Simulation summary

1. HfWCN [P3m1]: PBE (remark: doubtful: it includes the strain energy of another functional's geometry) formation energy from the elements -0.64 eV/atom
2. beta-Li3O4P [Pmn21], at 3 gigapascals: HSE06 theoretical E_gap 8.20 eV; vs experimental value: Li3O4P (γ, Pnma) at ambient pressure: band gap = 8.0 eV (single crystal)
3. Al4P3As [P-4m2], +0.75% biaxial strain in the (001) plane: HSE06@PBE theoretical minimum vertical band gap 2.184 eV
4. Ge4SSe3 [Pm]: rev-vdW-DF2 (remark: doubtful) hole effective mass (harmonic mean over directions) 0.487 m0
5. Al2Pd [Fm-3m]: TPSS mean atomic volume 17.2 Å3/atom
6. AsCs2INi [Ima2]: LDA mean atomic volume 34.8 Å3/atom
7. Al2AsGaSb2 [P3m1]: LDA mean atomic volume 26.1 Å3/atom
8. Cl6CsGe2Rb [Pm]: PBEsol formation energy from the elements -1.36 eV/atom